When p-type transport in RuBi₄I₂ [I4/m] is calculated with HSE06 + spin-orbit coupling, the Seebeck coefficient at 300 K (doping 1e+18 per cm³) is 695 μV/K, the Seebeck coefficient at 300 K (doping 1e+19 per cm³) is 496 μV/K, the Seebeck coefficient at 300 K (doping 1e+20 per cm³) is 298 μV/K and the Seebeck coefficient at 300 K (doping 1e+21 per cm³) is 93 μV/K.
We ran HSE06 on p-type transport in DyCuSn [P6₃mc] and found that its Seebeck coefficient at 300 K (doping 1e+18 per cm³) is -10 μV/K, its Seebeck coefficient at 300 K (doping 1e+19 per cm³) is -10 μV/K, its Seebeck coefficient at 300 K (doping 1e+20 per cm³) is -10 μV/K and its Seebeck coefficient at 300 K (doping 1e+21 per cm³) is 2 μV/K.